{"compound": "Ta2Ge", "space_group": "#140", "method": "r2SCAN", "D_calc [g/cm^3]": 14.37, "cohesive energy of the solid [eV/atom]": 6.93, "total density of states (TDOS) at EF [per eV per atom]": 0.586}
{"compound": "defect chalcopyrite Al2HgSe4", "space_group": "#82", "method": "r2SCAN", "D_calc [g/cm^3]": 5.19, "energy above the convex hull of competing phases [meV/atom]": -36, "cohesive energy of the solid [eV/atom]": 3.37, "experiment": "Al2HgSe4 (spinel, Fd-3m): density 6.06 g/cm³ (metastable high-pressure phase, X-ray density)"}
{"compound": "Cu3Ga2Sb3", "space_group": "P3", "method": "r²SCAN+rVV10", "D_calc [g/cm^3]": 6.62, "energy above the convex hull of competing phases [meV/atom]": 23, "cohesive energy of the solid [eV/atom]": 3.44, "total density of states (TDOS) at EF [per eV per atom]": 0.18}
{"compound": "GaMg2PN4", "space_group": "#31", "method": "r²SCAN+rVV10", "D_calc [g/cm^3]": 3.90, "cohesive energy of the solid [eV/atom]": 4.70}
{"compound": "Zn3SnGe2Sb2Te2", "space_group": "I-4m2", "method": "r²SCAN+rVV10", "D_calc [g/cm^3]": 5.62, "energy above the convex hull of competing phases [meV/atom]": 45, "cohesive energy of the solid [eV/atom]": 2.91}
{"compound": "NbSnF6", "space_group": "#148", "method": "r²SCAN+rVV10", "D_calc [g/cm^3]": 4.63, "energy above the convex hull of competing phases [meV/atom]": 60, "cohesive energy of the solid [eV/atom]": 4.88, "total density of states (TDOS) at EF [per eV per atom]": 0.01}
{"compound": "GaFeMg", "space_group": "#91", "method": "r2SCAN", "D_calc [g/cm^3]": 5.39, "energy above the convex hull of competing phases [meV/atom]": 29, "cohesive energy of the solid [eV/atom]": 3.19, "total density of states (TDOS) at EF [per eV per atom]": 0.49}
{"compound": "In2O (indium suboxide)", "space_group": "#224", "method": "r2SCAN", "D_calc [g/cm^3]": 6.45, "energy above the convex hull of competing phases [meV/atom]": 633, "cohesive energy of the solid [eV/atom]": 2.94, "total density of states (TDOS) at EF [per eV per atom]": 0.41, "experiment": "In2O (phase not stated): density 6.99 g/cm³"}
{"compound": "Cd3Hg2Se5", "space_group": "#156", "method": "r²SCAN+rVV10", "D_calc [g/cm^3]": 6.57, "energy above the convex hull of competing phases [meV/atom]": 10, "cohesive energy of the solid [eV/atom]": 2.43, "total density of states (TDOS) at EF [per eV per atom]": 0.00}
{"compound": "AuPdV", "space_group": "#44", "method": "r2SCAN", "D_calc [g/cm^3]": 12.67, "energy above the convex hull of competing phases [meV/atom]": -22, "cohesive energy of the solid [eV/atom]": 4.33, "total density of states (TDOS) at EF [per eV per atom]": 0.32}
{"compound": "Y3Si", "space_group": "Pnma", "method": "r2SCAN", "D_calc [g/cm^3]": 4.36, "cohesive energy of the solid [eV/atom]": 4.76, "total density of states (TDOS) at EF [per eV per atom]": 0.405}
{"compound": "BaSnMoO6", "space_group": "P-1", "system": "no spin", "method": "r2SCAN", "D_calc [g/cm^3]": 5.54, "cohesive energy of the solid [eV/atom]": 5.48}